DFT results

Calculations on the reaction HF(g) → HF(surface, split or whole) on AlN(0001) (0.75 ML NH2 and 0.25 ML NH3 filling the Al top sites) + 8.0 HF adsorbed per nm² (simulation cell with a 1.00 nm² cross-section parallel to the surface) with rev-vdW-DF2//r2SCAN+rVV10 (remark: not checked against measurements; the polar slab has an unscreened field) yield a mean reaction energy between zero coverage and this coverage of -1.74 eV and a mean energy change of the reaction on going from 6.0 nm⁻² to this coverage of -1.70 eV.